DFT results

As measured, SrCrO4 (P21/c) has a formation enthalpy of -1435 kJ/mol (monoclinic). r2SCANh gives monoclinic SrCrO4 an E_f of -2.44 eV/atom.